formula	system	functional	remark	central atom–ligand distance d(Co–S) [Å]	S–Co–S angle [°]
gaseous CoS2⁻	quintet, anion of: cobalt disulfide	ωB97X-D3(BJ)	a ground state's spin is unsure	2.060	180
gaseous CoS2	name: cobalt disulfide	ωB97X-D3(BJ)	a ground state's spin is unsure	2.133	180